{"formula": "AgCr3O8", "sg": "C2/m", "xc": "DFT (r2SCAN)", "volume [Å^3/atom]": 13.3}
{"formula": "wurtzite ZnS(11-20)", "xc": "DFT (r2SCAN)", "valence band maximum below the vacuum level [eV]": 6.38, "experiment": "ZnS (phase not stated): ionisation energy 7.6 eV"}
{"formula": "RbVO3(010)", "sg": "Pbcm", "xc": "DFT (r2SCAN)", "γ_surf [J m⁻²]": 0.26}
{"formula": "RbAuSnSe3", "sg": "C2/m", "xc": "hybrid DFT (HSE06)", "theoretical min. direct gap [eV]": 1.83, "theoretical Eg (with SOC) [eV]": 1.74}
{"formula": "Ca7MgZr12O32", "sg": "Cm", "xc": "DFT (r2SCAN)", "theoretical density [g/cm³]": 4.32, "energy above the convex hull of competing phases [meV/atom]": 82, "cohesive energy per atom [eV/atom]": 6.91}
{"formula": "MoTeSe", "sg": "Pnma", "xc": "r2SCAN+rVV10", "volume [Å^3/atom]": 23.5}
{"formula": "La7Y24VO48", "sg": "R-3", "xc": "hybrid DFT (HSE06)", "formation energy from the elements [eV/atom]": -3.62}
{"formula": "ordered Ga0.5Al0.5PO4", "sg": "C2", "xc": "DFT (r2SCAN)", "volume [Å^3/atom]": 14.2}
{"formula": "Fe6Ni5Rh", "sg": "Cmmm", "xc": "DFT (r2SCAN)", "formation energy from the elements [eV/atom]": -0.10}
{"formula": "BeCdSn2P4", "sg": "I-4", "xc": "DFT (r2SCAN)", "total magnetic moment per atom [μB/atom]": 0.00}
{"formula": "Ti3GaN", "sg": "Cmcm", "xc": "DFT (r2SCAN)", "formation energy from the elements [eV/atom]": -1.18}
{"formula": "Sb2Se", "sg": "P-3m1", "xc": "rev-vdW-DF2", "theoretical density [g/cm³]": 6.15, "energy above the convex hull of competing phases [meV/atom]": 5, "density of states at the Fermi energy [per eV per atom]": 0.06}
{"formula": "CdSbP", "sg": "C2", "xc": "r2SCAN+rVV10", "shear modulus G [GPa]": 22, "Young's modulus [GPa]": 55}
{"formula": "CsNa5As2", "sg": "P3m1", "xc": "r2SCAN+rVV10", "shear modulus G [GPa]": 9, "Young's modulus [GPa]": 23}
{"formula": "As2Te2S", "sg": "R-3m", "xc": "optB86b-vdW", "total magnetic moment per atom [μB/atom]": 0.00}
{"formula": "NaCaMgAlSi4O12", "sg": "C2", "xc": "r2SCAN+rVV10", "volume [Å^3/atom]": 10.4}
{"formula": "PrCrTeO6", "sg": "P-31c", "xc": "hybrid DFT (HSE06)", "remark": "4f levels left out", "theoretical min. direct gap [eV]": 4.54, "theoretical Eg (with SOC) [eV]": 4.41}
{"formula": "InSbS", "sg": "C2/m", "xc": "r2SCAN+rVV10", "formation energy from the elements [eV/atom]": -0.43}
{"formula": "BiIn3Te2", "sg": "I4/mmm", "case": "interstitial Cl", "xc": "r2SCAN+rVV10", "lattice volume expansion due to a single chlorine interstitial [Å^3]": 44.3, "change in total magnetization of the cell upon insertion of one Cl atom [μ_B]": 0.00}
{"formula": "AgMg2AlSe4", "sg": "I-42m", "xc": "r2SCAN+rVV10", "theoretical density [g/cm³]": 4.12, "energy above the convex hull of competing phases [meV/atom]": 10, "cohesive energy per atom [eV/atom]": 3.75}
{"formula": "Lu2RhAl4Si2", "sg": "I4/mmm", "case": "(001) surface", "xc": "DFT (r2SCAN)", "work function φ [eV]": 2.87}
{"formula": "Cu2InGaS4", "sg": "I-4", "xc": "hybrid DFT (HSE06)", "theoretical band gap [eV]": 1.67}
{"formula": "SrBi2O6", "sg": "P-31m", "xc": "DFT (PBEsol)", "bulk modulus K [GPa]": 80}
{"formula": "Ti2ZnN MAX phase(0001)", "xc": "r2SCAN+rVV10", "γ_surf [J m⁻²]": 2.18}